## bare W(110), MoO2Br2 adsorbed, 1.13 nm² cell, gas at 10 Pa
transition-state theory on rev-vdW-DF2//r2SCAN+rVV10 results
remark: this method missed its lab check on desorption; a lower, reacted state exists
log10 of the equilibrium site occupancy (fraction of sites) by the intact molecule at 250 °C, neglecting reactions: 0.0

## bare TiN(100), reaction Mn(EtCp)2 → Mn(EtCp)* + EtCp* (Mn(EtCp)2 = bis(ethylcyclopentadienyl)manganese), 1.16 nm² cell
RPBE//r2SCAN+rVV10 results
remark: r2SCAN+rVV10 missed its lab check on barriers; a higher saddle may lie on the way; a lower path may exist; a structure isn't fully relaxed; crowded by its periodic images; the adsorbed molecule has a nearly broken bond
energy barrier with respect to the adsorbed state: -0.02 eV

## clean Ru(0001), reaction Si(OH)(OtBu)3 → Si(OH)(OtBu)2* + OtBu* (Si(OH)(OtBu)3 = tris(tert-butoxy)(hydroxy)silane) at a full inhibitor layer of butanethiol (bound by BuSH → C4H9S* + ½ H2; 5.7 per nm²), less one molecule per cell,, 1.57 nm² surface unit cell
optB88-vdW//r2SCAN+rVV10 results
remark: not checked against measurements; from a constrained structure, not a true saddle
apparent activation energy relative to the separated reactants: 6.12 eV
energy barrier with respect to the adsorbed state: 7.16 eV
ΔE_TS, inhibited minus uninhibited surface, each at its best site: 7.12 eV

## Si0.5Ge0.5(100) with Si-OH and Ge-H on every dimer, zigzagging between the two sides of the row, reaction MoO2Cl2 → MoOCl2(H)* + O* (in which the surface's Si-Ge bond parts, with what it took from the surface in brackets, with further changes of bonds), supercell area 1.22 nm², p_gas = 10 Pa
transition-state theory on rev-vdW-DF2//r2SCAN+rVV10 results
remark: this method missed its lab check on sticking probabilities; a lower, reacted state exists; one random arrangement of the alloy; other bonds change too; the product can fall back, so it assumes a further step that takes 1 s; with estimated vibrations
lg(r_net / s⁻¹) per site, competing pathways excluded, T = 150 °C: -2.4
lg(r_net / s⁻¹) per site, competing pathways excluded, T = 250 °C: -2.3
lg(r_net / s⁻¹) per site, competing pathways excluded, T = 350 °C: -3.5
lg(r_net / s⁻¹) per site, competing pathways excluded, T = 450 °C: -5.0

## AlN(0001), with NH2 on three in four of the top Al atoms and NH3 on the rest, carrying the product of N-H* + Ru(acac)3 → N-Ru(acac)2* + Hacac, reaction Ru(acac)2* + H2 → RuH(acac)* + Hacac, supercell area 1.00 nm², p_gas = 10 Pa
transition-state theory on optB88-vdW//r2SCAN+rVV10 results
remark: not checked against measurements; a lower path may exist; the polar slab has an unscreened field; the precursor's own reaction is doubtful
lg(r_net / s⁻¹) per site, competing pathways excluded, T = 150 °C: -9.6
lg(r_net / s⁻¹) per site, competing pathways excluded, T = 250 °C: -7.3
lg(r_net / s⁻¹) per site, competing pathways excluded, T = 350 °C: -5.8
lg(r_net / s⁻¹) per site, competing pathways excluded, T = 450 °C: -4.7

## native oxide of Co metal (wurtzite CoO(0001) model, 5.7 bridging OH groups per nm²), reaction C3H9OSi* + H2O → C3H10OSi + OH* at a full inhibitor layer of (dimethylamino)trimethylsilane (bound by SiMe3(NMe2) + H* → SiC3H9* + C2H7N; 2.8 per nm²), 1.40 nm² surface unit cell
rev-vdW-DF2//r2SCAN+rVV10 results
remark: r2SCAN+rVV10 missed its lab check on layers' densities and losses; a higher saddle may lie on the way; the saddle may be that of another motion; the top comes before the co-reactant splits; this method nearly closes the oxide's gap
apparent activation energy relative to the separated reactants: 0.29 eV

## Si0.5Ge0.5(100)-(2×1), with one H on each dimer atom versus methylated amorphous SiO2 (a model of SiOCH), with 2.8 Si-CH3 and 1.4 OH per nm², initial uptake of tricarbonyl(2,3-dimethylbutadiene)ruthenium with no inhibitor, precursor at 10 Pa
transition-state theory on r2SCAN+rVV10 (no better than guessing on published processes) results
remark: this method missed its lab check on sticking probabilities; first steps on ideal surfaces, not a film's selectivity; one patch of a glass that a learned potential made; the slab may have a lower form; this approach missed its lab check on selectivity; uptake on H-terminated SiGe may be too low; uptake on SiOCH may be too low
lg(uptake rate on H-terminated SiGe / uptake rate on SiOCH) at 150 °C: -2.8

## non-crystalline Al2O3 with 7.2 surface OH groups per square nanometer, reaction MoF6 → MoF5* + F* at a full inhibitor layer of ethanol (bound by EtOH + OH* → C2H5O* + H2O; 5.4 per nm²), 1.11 nm² surface unit cell
optB88-vdW//r2SCAN+rVV10 results
remark: not checked against measurements; one patch of a glass that a learned potential made; the slab has a lower form
ΔE_TS, inhibited minus uninhibited surface, each at its best site: 0.92 eV